{"formula": "elementary step NH₂* + * → NH* + H* on Ir(100)", "xc": "harmonic transition-state theory on optB88-vdW//rev-vdW-DF2", "remark": "the same calculation in rev-vdW-DF2 missed its lab check on barriers", "log10 of the rate constant of the forward reaction in s⁻¹ at 200 °C": 1.8, "log10 of the rate constant of the forward reaction in s⁻¹ at 300 °C": 3.9, "log10 of the rate constant of the forward reaction in s⁻¹ at 400 °C": 5.3, "lg(k_rev/s⁻¹) at 300 °C, site-normalised, unit coverages": 4.2}
{"formula": "MoO₂I₂* dissociation to MoOI₂* + O* on O/Mo(321) with an initial coverage of 10.8 O atoms/nm²", "case": "periodic surface cell of 1.11 square nanometres", "xc": "harmonic transition-state theory on r²SCAN+rVV10//rev-vdW-DF2", "remark": "the same calculation in rev-vdW-DF2 missed its lab check on clean surfaces' barriers; the layer rearranges into a higher form than its reference, and a lower one may exist; it may split as it lands; the barrier may be far too high, as the path may not begin at the reactant's lowest pose; the saddle has no imaginary mode on a rigid slab; may be too fast, as any rise to the separated fragments isn't counted", "log10 of the rate constant of the forward reaction in s⁻¹ at 200 °C": -0.4, "log10 of the rate constant of the forward reaction in s⁻¹ at 300 °C": 2.0, "log10 of the rate constant of the forward reaction in s⁻¹ at 400 °C": 3.7}